{"formula": "Al₂GaTi₃", "sg": "No. 65", "xc": "r²SCAN", "distance between the nearest gallium and aluminum atoms [Å]": 2.78, "distance between the nearest titanium and gallium atoms [Å]": 2.79, "NN Al–Al separation [Å]": 2.80, "NN Ti–Ti separation [Å]": 2.80}
{"formula": "Ga₃Zn₇", "sg": "No. 12", "xc": "r²SCAN", "spectral width of the indefinite-permittivity range [eV]": 0.00, "⟨ε2^inter⟩ (800–2500 nm)": 37}